LiCa3Si2N5 (C2/c, no. 15) by r²SCAN -> ΔHf -1.33 eV atom⁻¹
Bi2Sn3Te6 (R-3m) by HSE06 -> calculated direct gap Eg^dir 0.57 eV
Ag2Ga2SeS3 (C2) by G0W0 from r²SCAN -> G₀W₀ valence-band complexity factor 1.3, G₀W₀ quasiparticle hole mass in the direction of smallest mass 0.45 m_0, G0W0 hole effective mass along the heaviest direction 1.55 m_0, assured p-type complexity factor calculated with G0W0 1.3, assured m*_DOS,h (G₀W₀) 0.95 m_0
ScPd2Al3 (P6/mmm, no. 191) by r²SCAN -> crystallographic density Dx 5.65 g/cc, ΔE vs. competing phases 47 meV/atom, energy of cohesion 4.64 eV atom⁻¹, N(EF) 0.38 per eV per atom
Cu2SiS3 (Cmc21) by HSE06+D3 -> volume 17.1 Å3/atom
rutile-type FeF2 by r²SCAN+U -> crystallographic density Dx 4.24 g/cc, ΔE vs. competing phases -193 meV/atom [experiment: density = 4.28 g/cm³ (rutile)]
CaSc2Te4 (C2/m), temperature: 300 by Boltzmann equation in PET-MAD, on a structure that the potential relaxed and DFT didn't -> coherence fraction κC/κL at 300 K (MLIP, BTE) 3.76 %, Γ_4ph/Γ_total of heat-carrying modes (300 K, BTE, ML potential) 7.5 %, phonon mean-free-path at a normalised accumulated thermal conductivity of 0.5 at 300 K (Peierls–Boltzmann equation, ML interatomic potential) 32.0 nm, aa component of the lattice thermal conductivity tensor at 300 K (phonon Boltzmann equation, ML interatomic potential) 1.79 W/m-K, b-axis lattice thermal conductivity at 300 K (machine-learned interatomic potential, phonon BTE) 4.21 W/m-K, lattice thermal conductivity along [001] at 300 K obtained by solving the BTE with MLIP force constants 3.01 W/m-K
TaNbO2N2 (P2_1, no. 4) by r²SCAN -> ε∞ (r2SCAN) 8.65
Rb2P2S6 (Immm, no. 71) by r²SCAN+rVV10 -> crystallographic density Dx 2.64 g/cc, ΔE vs. competing phases -60 meV/atom, energy of cohesion 3.53 eV atom⁻¹
RaYInO4 (Pca2_1, no. 29), (100) surface plane by r²SCAN -> ionization energy 4.11 eV
CuV2(PO4)3 (C2, no. 5) by r²SCAN+U (remark: with a line 96% as strong at 936 cm⁻¹) -> strongest IR peak wavenumber 974 1/cm
Ag2GaBO4 (I-4, no. 82) by r²SCAN+rVV10 -> volume 11.1 Å3/atom
Li2SiSe3 (Cc, no. 9) by strained cells' levels (r²SCAN, without spin-orbit coupling) -> electron deformation potential 2.3 eV
YTa2N4 (Pnma), (001) surface by r²SCAN -> surface formation energy 1.55 J/m²
La8Ge5Te (I-4, no. 82) by GGA-PBEsol -> volume 28.4 Å3/atom
ScMn2Al5 (I4/mmm, no. 139) by r²SCAN -> crystallographic density Dx 3.89 g/cc, ΔE vs. competing phases 15 meV/atom, energy of cohesion 3.94 eV atom⁻¹, N(EF) 0.35 per eV per atom
Ta3O7F (Cmm2, no. 35), temperature: 300 by Boltzmann equation in r²SCAN -> isotropic average of the lattice thermal conductivity at 300 K at the r2SCAN level 8.08 W/m-K, r2SCAN BTE phonon thermal conductivity κph in the direction of poorest heat conduction at 300 K 5.73 W/m-K, ratio of maximum to minimum directional lattice thermal conductivity at 300 K from the Boltzmann transport equation with the r2SCAN functional 2.22, mean relative phonon linewidth at 300 K (BTE, r2SCAN) 3.76 %, Wigner coherence term as a fraction of the total lattice thermal conductivity at 300 K (r2SCAN, Boltzmann transport) 8.92 %
chalcopyrite CdSiP2, temperature: 300, bands: hse06, carriers: holes, doping: 19 by perturbation theory (r²SCAN) -> high-frequency dielectric constant used as input to AMSET 9.6
α-MnMoO4 (C2/m, no. 12), gap: HSE06, wavelength: 365, period: 100, width: 30, height: 150 by Meep, on r²SCAN+U with the gap of HSE06 -> WGP extinction ratio at 365 nm 0.2 dB, transmission of the wire grid at 365 nm 96 %
Cu2CdSiTeS3 (Cm, no. 8) by r²SCAN -> modulus of rigidity (G) 28 GPa, Young's modulus 74 GPa
LiMgZr (P4/nmm, no. 129) by r²SCAN, from the optical spectrum -> plasma frequency of the conduction electrons 3.87 eV
Cu2ZnSiTeS3 (P1, no. 1) by HSE06 -> calculated band gap 2.32 eV
SrNdSi4 (I-4m2, no. 119) by anisotropic Eliashberg theory in r²SCAN -> anisotropic Eliashberg Tc (r2SCAN, with any spin-orbit correction) 2.0 K
Zr4TiN5 (I4/m) by isotropic Eliashberg theory in r²SCAN -> superconducting transition temperature from isotropic Eliashberg theory 15.3 K
Hg3ZnSe4 (I-42m, no. 121), (110) surface plane by r²SCAN+rVV10 -> surface formation energy 0.36 J/m²
Ca2V3O8 (C2/m, no. 12) by HSE06, on the structure from r²SCAN+U -> clamped-ion dielectric permittivity ε(∞) 4.33
CuGa3As2Te2 (P-4m2, no. 115), temperature: 300 by HSE06 -> lattice part of the thermal conductivity parallel to c at 300 K (Boltzmann transport theory, HSE06 hybrid DFT) 7.25 W/m-K
D022 NbNi3 by r²SCAN -> r2SCAN resistivity of a square wire of width 8 nm at 300 K, including any spin-orbit correction 19.9 uOhm cm, electron Drude lifetime τD at T = 300 K from r2SCAN, with spin–orbit correction if any 24.6 fs, electrical resistivity due to phonon scattering at 77 K in the Ziman approximation, using r2SCAN with any correction for spin-orbit interaction 1.31 uOhm cm, r²SCAN intraband plasma frequency with spin-orbit coupling correction, if any 4.24 eV, temperature coefficient of the phonon-limited resistivity at 300 K 0.377 % per K, ρ_max/ρ_min over directions (r2SCAN, SOC-corrected where applicable) 1.74
Y3Sb5O12 (I-43m, no. 217) by r²SCAN with the gap of HSE06, with independent particles -> highest principal refractive index n_max (450 nm) 2.26
Ga2GeSe (I-42d, no. 122) by Boltzmann equation in r²SCAN -> Wigner coherence term as a fraction of the total lattice thermal conductivity at 300 K (r2SCAN, Boltzmann transport) 1.89 %, ratio of maximum to minimum directional lattice thermal conductivity at 300 K from the Boltzmann transport equation with the r2SCAN functional 1.03, r2SCAN BTE phonon thermal conductivity κph in the direction of poorest heat conduction at 300 K 9.62 W/m-K, mean relative phonon linewidth at 300 K (r2SCAN) 1.2 %, isotropic average of the lattice thermal conductivity at 300 K at the r2SCAN level 9.82 W/m-K
Y2Cu2In (P4/mbm, no. 127) by r²SCAN -> ΔHf -0.43 eV atom⁻¹
Na2MgSn2S6 (C2/m, no. 12) by ensemble Monte Carlo (on r²SCAN's valleys corrected by HSE06) -> drop in electron drift velocity from its peak to its value at twice the peak field 11 %, maximum electron drift velocity 0.813 10⁷ cm/s, applied field needed to bring electrons to 90% of their highest drift velocity 320 kV/cm, Monte Carlo electron mobility along the field 44 cm² V⁻¹ s⁻¹, average electron energy at 100 kV/cm 0.047 eV, average electron velocity over the first 50 nm at 100 kV/cm 0.36 10⁷ cm/s